First-principles data

r²SCAN-D4/SMD//B3LYP-D4 gives Si–O bond cleavage in the low-k organosilicate cluster model Si(CH₃)₂(OH)–OSiH₃ by two HF molecules in aqueous solution (3 further explicit waters, etchant at 1 mol/L, its parts already together, associative path) (remark: this method missed its lab check) a ΔG of the reactant complex vs. separated reactants (25 °C) of 20.0 kJ/mol, a free energy of activation from the separated reactants to the first transition state at 25 °C (Si–F bond formation with 4 hydrogen transfers) of 71.7 kJ/mol, a Gibbs free energy of the intermediate (adduct) relative to the separated reactants at 25 °C of 54.1 kJ/mol, a Gibbs free energy of TS2 (Si–O bond cleavage with 2 H transfers) relative to the separated reactants at 25 °C of 69.3 kJ/mol and a relative Gibbs energy of the post-reaction complex (25 °C, separated reactants as zero) of 8.9 kJ/mol. DFT-r2SCAN predicts that fluorine incorporated in place of oxygen in an amorphous oxide of In, Ga and Zn in the atomic ratio 1:4:1 (charge +1, as a fluoride ion, with F bonded to Ga at 1.83 Å, Ga at 2.15 Å, In at 2.63 Å) (remark: a learned potential made the glass) has a highest local vibrational mode frequency of the defect (harmonic, frozen host) of 489 cm-1 and a Bader charge of that F of -0.79 e. RPBE//r²SCAN+rVV10 predicts that initially bare GaAs(110), after adsorbing 11.8 Br per nm² (1.35 nm² cell) (remark: a rebuilt layer, which a real surface needn't reach; r2SCAN+rVV10 missed its lab check on level shifts) has a change in vacuum level on surface modification, aligned to the potential in the slab interior of 0.78 eV. r²SCAN+rVV10 predicts that an O atom (bonded to H and C; donating an H bond to Cl) of intact adsorbed HCOOH on chlorinated monoclinic HfO2(-111), with 2.3 terminal Cl and 6.9 bridging Cl per nm² (coverage 0.76 per nm²) has a length of the O–H bond of 1.00 Å, a length of the O–C bond of 1.29 Å, a H···Cl distance of the donated hydrogen bond of 2.06 Å and a z − z(top heavy atom of the adsorbate-free surface) of 1.9 Å. DFT-PBEsol predicts that an ordered substitutional alloy with Al occupying 1/16 of the Mo sites in Mo (Im3̄m, cubic) (neutral Mo15Al cell of symmetry Pm-3m, in tension along [100], other stresses relaxed) (remark: not checked against measurements; earlier instabilities weren't tested) has an ideal tensile strength (first maximum of the true stress) of 26.0 GPa, an engineering strain corresponding to the ideal tensile strength of 12.5 % and a Δσ_ideal/σ_ideal(pure host) of -13.8 %. r²SCAN molecular dynamics predicts that the recoil ejection of Cl from the surface of (2×1)-reconstructed Si₀.₅Ge₀.₅(100) surface with one H bonded to each dimer atom and 4.9 HCl per nm² added afterward (kick along the outward normal to the Cl atom, which has 1 Cl-Si bond to the surface and is outermost, 1.22 nm² cell at 0 K, one trajectory after a recoil of 4.294 eV, the departing fragment being the kicked atoms with any ligands that hung on them, less any that have broken away) has a total on-site magnetic moment of the departing fragment's atoms at 10.64 fs of 0.00 μB, a total on-site magnetic moment of the departing fragment's atoms at 23.37 fs of 0.00 μB, a total on-site magnetic moment of the departing fragment's atoms at 38.77 fs of 0.00 μB, a total on-site magnetic moment of the departing fragment's atoms at 80.57 fs of 0.07 μB and a total on-site magnetic moment of the departing fragment's atoms at 131.17 fs of 0.08 μB. DFT-HSE06 predicts that gallium at an interstitial site (Gaᵢ) in cubic CaF₂ (in the lowest form on its migration path) (remark: depends on the cell's size; not checked against measurements) has a relaxation volume at charge +3, Fermi level at the top of the valence band of 34.7 Å³ and a relaxation volume at charge +3, Fermi level at the bottom of the conduction band of 71.3 Å³. DFT-HSE06 gives Re on Sn's site in rutile SnO2 (P42/mnm) (charge +2, spin 1/2, about D2h symmetry, nucleus: O with 3 Sn at 2.04 to 2.07 Å, 5.67 Å from the atom with the most spin, mean of 4 alike) a ¹⁷O A_iso of -0.67 MHz, an A_dip(¹⁷O) (A∥ = A_iso + 2A_dip) of -0.19 MHz, a quadrupolar coupling constant χ of oxygen-17 of 6.65 MHz, a quadrupolar asymmetry parameter ηQ of 0.13, a spin density integrated over the atom's Voronoi cell of 0.001 electrons and a Np↑ − Np↓ in the atom's PAW sphere of 0.001 electrons. LAK on r²SCAN geometries predicts that an In atom (bonded to 4 O and 1 H; to 5 O without the defect; 1.89 Å from the defect) at an O vacancy with one H 2.6 Å away (charge +1; as H on metal; the missing O was bonded to 1 In and 3 Zn; the metals nearest to the vacant site are Zn at 2.4 Å, Zn at 2.6 Å, Zn at 2.7 Å, In at 2.9 Å and Zn at 3.1 Å) in amorphous In-Zn-O with In:Zn = 1:5 (remark: such values missed their lab check, which had only other elements; a learned potential made the glass; includes a lasting rearrangement of the glass) has a ¹¹⁵In quadrupolar coupling constant C_Q of 195 MHz. HSE06 on r²SCAN geometries gives a Ga atom (bonded to 4 O; 3.77 Å from the defect) at an O vacancy (charge +2; the missing O was bonded to 2 Ga; nearest metals Ga at 2.5 Å, Ga at 2.9 Å, Ga at 3.2 Å, Ga at 3.4 Å and Ga at 3.6 Å) in non-crystalline Ga₂O₃ (remark: such values missed their lab check; a learned potential made the glass; includes a lasting rearrangement of the glass) a gallium-71 quadrupolar coupling C_Q of -18.7 MHz. DFT-r2SCAN predicts that a complex of gallium-site iron and beryllium at an interstitial site (Fe_Ga–Beᵢ) in wurtzite GaN (P6₃mc, hexagonal) (charge +2, Cs symmetry, atom: the defect's Be, with 3 N and 6 Ga as neighbours) has a largest wavenumber from the one-atom partial Hessian (rest of the lattice frozen) of 749 cm-1, an Einstein wavenumber along the intermediate principal axis (all other atoms fixed) of 720 cm-1 and a ν̃_E (softest axis, all other atoms fixed) of 498 cm-1. r²SCAN on HSE06 geometries gives S on O's site in monoclinic ZrO2 (P21/c) (charge +3, spin 1/2, on the O site with 3 Zr at a mean 2.09 Å, about C1 symmetry, nucleus: S with 1 O at 1.64 Å and 4 Zr at 2.52 to 3.09 Å, part of the defect and with the most spin) (remark: this charge is never the stable one; the sign means little, as η is near 1) a ³³S nuclear quadrupole coupling constant of 42.7 MHz.